We ran r2SCAN on Ga2GeO5 (Cmcm) and found that its lattice parameter a is 3.664 Å, its cell length b is 9.784 Å, its lattice constant c is 9.606 Å, its density is 5.633 g/cm^3, its average nearest-neighbor distance ⟨dNN⟩ is 1.875 Å and its mean Ga–neighbor distance (6 nearest neighbors) is 2.015 Å. When Ga2GeO5 (Pnnm) is measured, the density is 4.98 g/cm³.
When the neutral Si vacancy (VSi) (site 9 of 11) in ordered Ge1.5Si5.5C (P1) (32-atom cell) is calculated with MS-PBEl, the DOS within ~0.4 eV of EF is 0.136 states/eV per atom.